First-principles data

an individual H atom on the (100) surface of W was studied in r2SCAN+rVV10 (remark: this method missed its lab check on barriers; a lower route may have been missed; the slab's magnetism may be an artefact), where its E_d (hopping, second easiest direction) equals 0.643 eV.